DFT-PBEsol gives the (11-20) surface of trigonal PdNi [P3m1, #156] (7.9 Å film) a work function of 4.80 eV.
DFT-PBEsol predicts that a substitutional Si impurity at the Ga site in cubic Ca3GaO [Pm-3m, #221] (1 in 7) has a substitution energy of -0.51 eV.
rVV10 predicts that a sheet of SrCaI4 [P2/m] (2 layers) has an ionization potential of 6.71 eV.
r²SCAN+rVV10 predicts that the (001) surface of Y3Te2S2 [C2/m] (7.2 Å film) has a surface energy of 0.55 J/m².
DFT-HSE06 predicts that a substitutional Mn impurity at the Mo site (4-fold site) in rhombohedral MoRuCoSi3 [R3m, #160] (1 in 6) has a density of states within about 0.4 eV of the Fermi level of 0.237 states/eV per atom.
DFT-r2SCAN gives Ag substituting for Rh in RuRhGa2 [P4/mmm] (1 in 8) a substitution energy of 1.63 eV.
HSE06+D3(BJ) gives a sheet of Hf2VSnS8 [P2/m] (1 layer) a net moment of 0.08 μB per atom.
DFT-PBEsol predicts that the (100) surface of tetragonal Nb4N5 [I4/m, #87] (13.7 Å film) has a density of states within about 0.2 eV of the Fermi level of 0.317 states/eV per atom.
DFT-r2SCAN predicts that a neutral Ca-site vacancy (9-fold site) in orthorhombic Ca5Si2Bi [Fmmm, #69] (32-atom cell) has a mean outward shift of the defect site's first shell of neighbours of -0.053 Å and a largest shift of a host atom of 0.373 Å.
DFT (LDA) predicts that monoclinic CdHgMg4S4Se2 [Pm, #6] (remark: doubtful: it includes the strain energy of another functional's geometry) has an energy of mixing from HgMg2S2Se and CdMg2S2Se in the R3m structure of 0.057 meV/atom.
DFT-PBEsol gives a (001) film of CaZnSn (about 8 Å thick (on the ordered crystal's own axes)) a density of states within about 0.2 eV of the Fermi level of 0.281 states/eV per atom.
DFT-r2SCAN gives the (001) surface of BaAuGa2 [Cmcm] (14.4 Å film) a density of states within about 0.2 eV of the Fermi level of 0.508 states/eV per atom.